| crystal | space group | case | theory | remark | substitution energy [eV] |
|---|---|---|---|---|---|
| alpha-WP<sub>2</sub> | - | point defect Sn<sub>P</sub> (8-fold site), 1 in every 24 substituted | SOGGA | doubtful: it includes the strain energy of another functional's geometry | 1.76 |
| CaPt7Bi2P2 | I4/mmm | Ni substituting for Pt (12-fold site), 1 in 14 | HSE06 | - | 1.13 |